Relaxed structures from a DFT study of the reaction Si2H6* → SiH3SiH2* + H* on Si-terminated MnP-type RhSi(011) (axes b < a < c) precovered with 4.4 PF3 per nm²

They can include metastable forms and reference structures, such as a clean host or a free molecule. Learned potentials proposed many of the starting structures, and made any amorphous part.

A slab (F21P7Rh48Si48), relaxed in rev-vdW-DF2 with the first 48 atoms held:
124
Lattice="13.2151 0 0 -5.5688 11.9845 0 0 0 25" pbc="T T F"
Si 12.645 1.027 6
Si 5.431 1.414 6
Si 7.949 4.023 6
Si 0.735 4.41 6
Si 3.253 7.019 6
Si 9.255 7.406 6
Si -1.443 10.016 6
Si 4.559 10.403 6
Rh 10.353 0.718 6.726
Rh 1.421 2.201 6.726
Rh 5.657 3.714 6.726
Rh 9.94 5.197 6.726
Rh 0.961 6.71 6.726
Rh 5.244 8.194 6.726
Rh -3.735 9.707 6.726
Rh 0.548 11.19 6.726
Rh 3.475 0.243 6.992
Rh 7.711 1.756 6.992
Rh -1.221 3.239 6.992
Rh 3.015 4.752 6.992
Rh 7.298 6.235 6.992
Rh -1.681 7.748 6.992
Rh 2.602 9.231 6.992
Rh 6.838 10.744 6.992
Si 3.701 2.543 7.718
Si 9.702 2.93 7.718
Si -0.995 5.539 7.718
Si 5.006 5.926 7.718
Si 7.524 8.535 7.718
Si 0.31 8.922 7.718
Si 2.828 11.531 7.718
Si -4.386 11.918 7.718
Si 0.161 2.173 8.795
Si 6.162 2.559 8.795
Si 8.68 5.169 8.795
Si 1.466 5.556 8.795
Si 3.984 8.165 8.795
Si -3.23 8.552 8.795
Si -0.712 11.161 8.795
Si 5.289 11.548 8.795
Rh 6.848 0.35 9.521
Rh 11.084 1.863 9.521
Rh 2.152 3.346 9.521
Rh 6.388 4.859 9.521
Rh -2.544 6.343 9.521
Rh 1.692 7.856 9.521
Rh 5.975 9.339 9.521
Rh -3.004 10.852 9.521
Rh 4.208 1.402 9.73
Rh 8.454 2.912 9.722
Rh -0.476 4.393 9.733
Rh 3.755 5.913 9.742
Rh 8.035 7.398 9.725
Rh -0.939 8.904 9.726
Rh 3.338 10.391 9.727
Rh 7.579 11.906 9.734
Si 9.166 0.68 10.52
Si 1.889 1.106 10.522
Si 4.45 3.678 10.518
Si 10.45 4.077 10.462
Si -0.23 6.669 10.525
Si 5.71 7.104 10.491
Si 8.283 9.671 10.523
Si 1.018 10.084 10.505
Si 5.584 0.471 11.61
Si 11.705 0.787 11.642
Si 6.996 3.764 11.599
Si 9.413 6.491 11.608
Si 2.301 6.755 11.632
Si 4.712 9.476 11.62
Si -2.375 9.753 11.616
Si 0.917 3.465 11.65
Rh 3.303 0.172 12.227
Rh 7.721 1.574 12.218
Rh 7.11 6.173 12.179
Rh -1.662 7.576 12.213
Rh 2.423 9.169 12.216
Rh 6.861 10.567 12.23
Rh -1.367 3.169 12.264
Rh 3.034 4.563 12.255
Rh 9.211 4.164 12.466
Rh 0.687 1.151 12.82
Rh 5.056 2.601 12.825
Rh 0.322 5.601 12.848
Rh 4.483 7.149 12.797
Rh -0.204 10.161 12.829
Rh 4.156 11.603 12.82
Si 6.511 8.349 12.945
Rh 8.837 8.551 12.877
Si 9.924 1.993 13.018
Si 2.733 2.34 13.038
Si 5.273 4.945 12.984
Si -2.034 5.352 12.981
Si 0.549 7.948 13.016
Si -4.128 10.899 13.003
Si 1.829 11.344 12.959
P 5.737 2.275 14.916
P 0.27 1.091 15.006
P 0.411 5.207 15.039
P 4.053 7.096 14.978
P 8.917 7.744 14.965
P -0.801 10.247 14.968
P 4.272 11.2 15.013
F 6.84 3.278 15.445
F 6.391 0.948 15.496
F -3.134 6.811 15.5
F 7.727 6.83 15.484
F 2.656 7.436 15.635
F -1.662 9.095 15.62
F -1.614 11.464 15.577
F 12.094 1.434 15.673
F -0.597 4.195 15.724
F 3.273 10.184 15.701
F 5.59 10.726 15.742
F 1.719 4.74 15.789
F 4.333 5.749 15.772
F -5.01 11.734 15.804
F 9.508 0.451 15.944
F 1.18 2.018 15.909
F 4.955 8.016 15.893
F 0.066 6.45 15.957
F 0.371 10.224 16.025
F 4.686 2.498 16.076
F 8.886 8.782 16.15
